{"formula": "orthorhombic Pb3HfZr2O9", "sg": "No. 65", "xc": "MACE-MPA-0 (machine-learned potential)", "enthalpy of formation [eV per atom]": -2.59}
{"formula": "monoclinic Ni3In2Sb2", "sg": "No. 12", "case": "(001) plane strained biaxially by +1.5%", "xc": "LAK", "DOS near E_F (about ±0.2 eV) [states/eV per atom]": 0.358}
{"formula": "K2TaNbO6", "sg": "P4mm", "case": "-1.5% uniaxial strain along [100]", "xc": "PET-MAD-S 1.6 (machine-learned potential)", "E_strained − E_unstrained [meV per atom]": 2.719, "axial stress under uniaxial loading (tensile positive) [GPa]": -4.502}
{"formula": "hexagonal Mn2AsCl", "sg": "No. 187", "xc": "MACE-MPA-0 (machine-learned potential)", "lowest Γ-point phonon frequency excluding acoustic modes (imaginary reported as negative) [1/cm]": -47.04}